At the HSE06 on r2SCAN geometries level, an O atom (neighbours Zn at 1.92 Å (which has 4 O), In at 2.06 Å (5 O), In at 2.18 Å (6 O); 2.48 Å from the defect) at interstitial H (charge 0; as H on metal; nearest metals Zn at 1.7 Å, Zn at 1.8 Å, In at 2.4 Å, Zn at 2.5 Å and In at 3.2 Å) in amorphous InGaZnO4 (remark: a learned potential made the glass; this form is never the stable one in HSE06) shows a s contribution to the local spin moment in the PAW sphere of 0.003 electrons and an α minus β p-electron population in the atom's PAW sphere of 0.096 electrons.

According to optB88-vdW//rev-vdW-DF2, CH3C* → CH2C* + H* on Rh(211) (remark: the same calculation in rev-vdW-DF2 missed its lab check) has a reaction barrier measured from the adsorbed reactant of 0.76 eV.

At the CCSD(T)//ωB97X-D3(BJ) level, the gas-phase ion-pair process e⁻ + AsCl2(SH) → AsCl2⁺ + SH⁻ + e⁻ (remark: not checked against measurements) shows an E_th (thermochemical, 0 K) of 8.83 eV.

According to PBEsol at r2SCAN's lattice, C on Al's site next to C on O's site in alpha-Al2O3 in R-3c (charge -3, C1 symmetry) has a length of the defect's C-C bond of 1.263 angstrom.

According to HISS, the C(O)–H(i) pair in monoclinic hafnium dioxide in P21/c (oxygen site having 4 hafnium neighbours, mean distance 2.20 Å, excess of spin-up over spin-down worth 1 μB at charge 0 and 0 μB at charge -1, charge 0 relaxed to a metastable form) (remark: one charge is never the lowest (negative U); such values missed their lab check) has a vertical emission energy for radiative electron capture at charge state 0 of 2.17 eV and a Franck-Condon photoionization energy for electron release from charge -1 of 4.44 eV.

According to r2SCAN+rVV10 on rescaled rev-vdW-DF2 geometries, a single hafnium solute atom on a substitutional site 4.6 Å below the (100) surface of tungsten (remark: the same calculation in rev-vdW-DF2 missed its lab check on pure metals) has a substitutional formation energy E_form (Hf supplied by solid hafnium, W removed to solid tungsten) of 0.20 eV.

According to r2SCAN with semicore states, an O atom (bonded to 1 In, 2 Ga and 1 Zn at 1.85 to 2.33 Å) in amorphous oxide with a metal composition of In:Ga:Zn = 2:2:1 (no defects, quench #1) (remark: such values missed their lab check; a learned potential made the glass) has an oxygen-17 quadrupolar coupling C_Q of 3.82 MHz.

At the r2SCAN level, an O atom (neighbours Ga at 1.92 Å (which has 4 O), Zn at 1.99 Å (4 O), Zn at 2.06 Å (4 O), In at 2.28 Å (6 O); 2.36 Å from the defect) at an O vacancy holding one H (charge +1; as H on metal; the missing O was bonded to 2 Ga and 1 Zn; nearest metals Ga at 1.7 Å, Ga at 1.9 Å, Zn at 2.0 Å, In at 3.2 Å and Zn at 3.4 Å) in amorphous oxide with a metal composition of In:Ga:Zn = 1:1:2 (remark: such values missed their lab check; a learned potential made the glass) shows an oxygen-17 quadrupolar coupling C_Q of 2.32 MHz and a quadrupolar asymmetry of 0.25.

According to PBE0-D3(BJ), gaseous ScCp2(SiMe3) has a total dipole moment of 3.07 D, an energy of the highest occupied molecular orbital of -5.26 eV, a calculated ΔE_HOMO-LUMO of 3.71 eV, a vibrational zero-point energy of 733.4 kJ/mol, a standard molar entropy S°_m(298 K) of 568 J/(mol K) and a harmonic frequency of the strongest IR band of 811 cm⁻¹.

According to transition-state theory on optB88-vdW//r2SCAN+rVV10, the reaction Ru(EtCp)2 → C14H17Ru* + H* (by C-H scission; Ru(EtCp)2 = bis(ethylcyclopentadienyl)ruthenium) at a full inhibitor layer of pyridine (bound by pyridine → C5H4N* + ½ H2; 4.6 per nm²) on bare Mo(110) slab (in-plane cell area 1.54 nm², pressure of the gas 10 Pa) (remark: not checked against measurements; the inhibitors move aside, over an unknown barrier; with estimated vibrations) has an Arrhenius activation energy for reaction from the adsorbed state (250 °C) of 1.74 eV, a common logarithm of the forward reaction rate coefficient (per second, from the adsorbed state) at 250 °C of -3.9, a log10 of the rate constant of the reverse reaction in s⁻¹ at 250 °C of 8.6 and a log10 of the reactive sticking probability at 250 °C of -14.2.

According to r2SCAN+rVV10, one H2 molecule in a-MgSiO3 (solute at rest in its lowest-energy site in one amorphous cell, centred 2.36 Å from the nearest atom of the solute-free host, minimum solute–host separation r(H–O) = 2.32 Å) (remark: a learned potential made the glass) has a largest harmonic wavenumber of the guest species with the host immobilized of 4290 cm⁻¹, a 2nd highest harmonic eigenfrequency of the guest with the glass immobilised of 740 cm⁻¹, a rigid-host harmonic frequency ω of guest mode 3 (in descending order of frequency) of 570 cm⁻¹, a rigid-host harmonic frequency ω of guest mode 4 (in descending order of frequency) of 450 cm⁻¹, a rigid-host harmonic frequency ω of guest mode 5 (in descending order of frequency) of 310 cm⁻¹ and a rigid-host harmonic frequency ω of guest mode 6 (in descending order of frequency) of 230 cm⁻¹.

According to DD-RSH-CAM, Si(i) in sphalerite zinc telluride (remark: the guest may have taken a host atom's site) has a Si–Zn nearest-neighbour bond length for charge -2 of 2.31 angstrom.

At the r2SCAN ΔSCF on r2SCAN+rVV10 geometries level, a C atom (in C12H33HfN4; bonded to 2 H, N and C; C-N 1.48 Å, C-C 1.51 Å) of reacted Hf(NEtMe)4 (turned into C12H33HfN4 (with H from the slab, on O)) on α-quartz SiO2(0001) with a geminal silanol surface concentration of 9.7 × 10¹⁴ cm⁻² (at a coverage of 0.70/nm²) (remark: not checked against measurements; other products may be lower) shows a C 1s CLS relative to C bonded to 2 H, one N and one C in an isolated Hf(NEtMe)4 molecule of 0.72 eV, an initial-state part of the C 1s shift (relative to C bonded to 2 H, N and C in gaseous Hf(NEtMe)4) of 1.21 eV and a final-state (screening) part of the C 1s shift (relative to C bonded to 2 H, N and C in gaseous Hf(NEtMe)4) of -0.49 eV.

At the transition-state theory on HSE06-D3(BJ) on r2SCAN+rVV10 geometries level, one H2O molecule on free-standing graphene with a divacancy whose 4 rim atoms are replaced by O (remark: not checked against measurements; rough, by a factor of ten or more; no tunnelling) shows a log10 of the permeation rate per pore in s⁻¹ from the gas at 1 bar and 25 °C of -69.3 and a log10 of the permeation rate per pore in s⁻¹ from the gas at 1 bar and 400 °C of -27.9.

At the optB88-vdW on rev-vdW-DF2 geometries level, an ordered monolayer of the alkene C8H8 (Si-H* + R-CH=CH2 → Si-CH2CH2R*, R = phenyl) on (111) face of Si with one Si–H bond per top-layer atom (molecules packed at 5.21 per nm², 2 to a cell) (remark: not checked against measurements) shows a per-molecule reaction energy ΔE_r (from the uncoated surface and gaseous reactant, ΔE_r < 0 favorable) of -1.53 eV.

At the r2SCAN+rVV10 level, a 5-layer stack of WS2 in AbA BaB CbC BcB CbC stacking (anion positions in capital letters, lowest atomic plane first) (remark: not checked against measurements) shows a difference in mean electrostatic potential at the atomic sites (layer 5 minus layer 4, counted from the bottom) of -6.9 mV and an areal density of electrons transferred upward from layer 4 to layer 5 of 0.06 ×10¹² cm⁻².

According to r2SCAN, an O atom (bonded to 1 In, 1 Ga and 2 Zn; 3.97 Å from the defect) at an O vacancy holding one H (charge +1; as H on metal; the missing O was bonded to 1 In, 1 Ga and 1 Zn; nearest metals Ga at 1.7 Å, Zn at 1.9 Å, In at 2.9 Å, Zn at 3.5 Å and Ga at 3.5 Å) in amorphous oxide with a metal composition of In:Ga:Zn = 1:2:1 (remark: not checked against measurements; a learned potential made the glass; includes a lasting rearrangement of the glass; without the cell's charged background, about 0.2 eV higher per unit of positive charge; with the core hole its sign may differ) has an initial-state O 1s core-level shift (CLS) from the mean O binding energy in the defect-free film of 0.33 eV and a defect-induced initial-state shift in the O 1s binding energy of the same atom of 0.12 eV.

According to PBE0-D3(BJ)/SMD//B3LYP-D4 with no outer waters, the aqueous conversion of [Cu(C6H12NO4)(H2O)] (roughly tetrahedral, singlet, ligand bound by 1 alcohol OH, 1 amine N and 1 carboxyl O, protonated at alcohol O and coordinated alcohol O) to [Cu(C6H12NO4)] (seesaw, singlet, ligand bound by 2 alcohol OH, 1 amine N and 1 carboxyl O, protonated at coordinated alcohol O ×2) (balanced by liquid water; ligand, in any protonation state: bicinate) (remark: not checked against measurements) has a ΔG° at 25 °C of 17.6 kJ/mol.

At the ωB97M-V//ωB97X-D3(BJ) level, the gas-phase dissociative electron attachment e⁻ + C2HF3 → CHF=CF + F⁻ (parent molecule: trifluoroethylene) (remark: not checked against measurements) shows an E_th (thermochemical, 0 K) of 2.21 eV.

At the LDA level, perovskite SrTiO3 with 2 Y for Ti and 1 O vacancy in 4 formula units (lowest arrangement found, stress-free, space group Pm, pseudocubic axes a ≤ b ≤ c) (remark: not checked against measurements; omits the quantum motion that keeps real SrTiO3 non-polar; includes local shifts around the defects) shows an average polar displacement of Ti along a of 0.034 angstrom, a mean polar off-centring of titanium along the b axis of 0.058 angstrom, an average Ti polar off-centering along c of 0.000 angstrom and a polarization P from ionic displacements and formal charges of 2.2 μC/cm².

At the ωB97M-V/SMD//B3LYP-D4 with no outer waters level, the ligand-exchange equilibrium [Co(H2O)6]³⁺ + SO4²⁻ ⇄ [Co(SO4)(H2O)5]⁺ + H2O in aqueous medium (ligand, in any protonation state: sulfate) (remark: this method missed its lab check; the method's mean absolute error on like measurements is 8.1 log units) shows a log10 of the complex formation constant at 25 °C of 19.8 and a Δ_rG⦵(25 °C) of -112.9 kJ/mol.

According to CCSD(T)//ωB97X-D3(BJ), the gas-phase dissociative ionization e⁻ + SiH3(tBu) → SiH2(tBu)⁺ + H + 2 e⁻ (remark: not checked against measurements) has an E_th (thermochemical, 0 K) of 10.84 eV.

According to HSE06, P on In's site in bixbyite In2O3 in Ia-3 (in its lowest form at each charge) (remark: not checked against measurements) has a relaxation volume at charge +2, Fermi level at the top of the valence band of -2.5 Å^3, a defect relaxation volume in charge state +2 at E_F = E_CBM of 9.4 Å^3, a lower bound over defect orientations of the formation energy change per unit tensile biaxial strain in the (001) plane, charge +2, Fermi level at VBM of -40 meV/%, a max. slope of formation energy vs. (001) biaxial tensile strain across orientational variants of the defect, q = +2, E_F = VBM of 67 meV/%, a dE_f/dε for uniaxial stress ∥ [110] (ε > 0 in tension, q = +2, E_F = E_VBM, min. over orientations) of -65 meV/% and a maximum strain derivative of the defect formation energy over orientations, uniaxial tension along [110], charge state +2, Fermi level at the VBM of 38 meV/%.

According to optB88-vdW//rev-vdW-DF2, splitting of CHCHC* into CHC* + CH* on the mixed cobalt/silicon-terminated CoSi(100) surface (remark: not checked against measurements) has a reaction energy with each species adsorbed separately of 0.71 eV.

According to G₀W₀@r2SCAN + r2SCAN relaxation energies, Ru on Ti's site in Pb2ZrTiO6 in R3m (remark: less sure for a partly filled d or f shell; a charge may not be stable; the host's gap is unsure; a doubtful quasiparticle; not converged with the cell's size; not checked against measurements) has a (4+/3+) CTL above the VBM of 0.43 eV.

At the transition-state theory on r2SCAN+rVV10 (no better than guessing on published processes) level, the initial uptake of tetrakis(dimethylamido)molybdenum after the inhibitor acetylacetone (enol) (100 Pa; a layer with a one-molecule gap in each cell wherever it stays) on bare TiN(100) against amorphous SiO2 terminated by 4.1 OH per nm² (under 10 Pa of precursor) (remark: this method missed its lab check on sticking probabilities; first steps on ideal surfaces, not a film's selectivity; one patch of a glass that a learned potential made; the slab has a lower form; this approach missed its lab check on selectivity; uptake on SiO2 may be too high; uptake on TiN(100) is rough) shows a decades of uptake selectivity, TiN(100) over SiO2, at 150 °C of -30.1, a decades of uptake selectivity, TiN(100) over SiO2, at 250 °C of -26.4 and a decades of uptake selectivity, TiN(100) over SiO2, at 350 °C of -24.8.

According to r2SCAN, vanadium incorporated on the silicon sublattice paired with an interstitial hydrogen atom in 4H-carborundum (4H polytype, charge +1, C1 but nearly Cs symmetry, local vibrational mode: the highest of 2, mainly a stretch of C-H) has a fractional contribution of the defect's hydrogen atom to the kinetic energy of the mode of 0.94, a kinetic energy distribution (KED) fraction for one carbon atom 1.09 Å from the defect's hydrogen of 0.06 and an angle between the c axis and the displacement of the defect H atom of 11 °.

At the HSE06 on r2SCAN+rVV10 geometries level, antipolar orthorhombic (Pbca) HfO2 with Al on 12.5% of the cation sites and compensating vacancies on 3.12% of the O sites, with the dopants clustered on neighbouring sites (σ = 0, Hf28Al4O62 supercell) (remark: not checked against measurements) shows a calculated bandgap (counting any defect levels) of 5.64 eV.

At the DD-r2SCAN level, the Mg(Zr)–V(O) pair in baddeleyite (zirconium oxide) (lowest-energy configuration for each charge state) (remark: a doubtful electronic state; its two charges lie on unlike sites or axes; not checked against measurements) shows a (-/2-) CTL above the VBM of 5.39 eV, a pressure coefficient of the (-1/-2) transition level relative to the valence band maximum of 5 meV/GPa and a shift per unit pressure of the (-1/-2) trap depth measured from the conduction band edge, E_C − E_T of -3 meV/GPa.

At the HSE06 level, interstitial H near the interface of SiO2 on 4H-SiC(1-100) (0.9 Å into the amorphous SiO2 from interface 1, bonded to 1 O at charge +1, bonded to 1 O at charge -1) (remark: one site in one model; a metastable level; the H stays a proton, with its electrons on the stack's own atoms; this method missed its lab check; includes rebonding) shows a Franck–Condon level for 0 → +1 above the valence band top of 4H-SiC of 0.06 eV, an E_relax after vertical transition (0 → +1) of 1.66 eV and a ΔQ = (Σ m_i ΔR_i²)^½ between charge states +1 and 0 of 4.6 amu^½ Å.

According to rev-vdW-DF2 on r2SCAN+rVV10 geometries, one HF molecule in hydrogenated amorphous silicon carbonitride (SiCN:H) with 21% H (modelled as Si46N32C26H28) (at one cell's lowest site, centred 2.07 Å from the nearest atom of the undisturbed glass, closest contact H to N 1.44 Å) (remark: not checked against measurements; the glass is a bond-switching model; for the intact gas, which may also react with the glass) has a dissolution energy (referenced to the free gas, negative if favorable) of -0.89 eV.

According to r2SCAN, zinc and vanadium co-doped AlN, hexagonal BN-like polymorph with planarity enforced, 33.3% and 16.7% of cation sites respectively (fully relaxed, single Al24Zn16V8N48 SQS) (remark: not checked against measurements) has an energy relative to the wurtzite phase of 189.9 meV per formula unit.